DFT results

When ZnMg$_{3}$Cl$_{8}$ [P1] is calculated with PBEsol, the mixing energy relative to ZnCl$_{2}$ and MgCl$_{2}$ in the Pna21 structure is 0.549 meV atom⁻¹.